First-principles data

When α-WB [I41/amd] ((001) top surface, current in that plane and perpendicular to [100], single crystal with fully diffuse surfaces) is calculated with r²SCAN + a Boltzmann size-effect model (remark: not checked against measurements; its bulk resistivity comes from a calculation that missed its lab check), the ρ_film (5 nm, 295 K) is 20.1 μΩ·cm, the ρ_film (10 nm, 295 K) is 16.8 μΩ·cm and the ρ_film (20 nm, 295 K) is 14.9 μΩ·cm.

We ran r²SCAN + SOC + a Boltzmann size-effect model on YCoGe2 [Cmcm] (orientation-averaged, single crystal, diffuse surface scattering (p = 0)) (remark: not checked against measurements; its bulk resistivity comes from a calculation that missed its lab check) and found that its ρ_film (5 nm, 295 K) is 51.4 μΩ·cm, its ρ_film (10 nm, 295 K) is 40.9 μΩ·cm, its ρ_film (20 nm, 295 K) is 35.5 μΩ·cm and its ρ_film (50 nm, 295 K) is 32.5 μΩ·cm.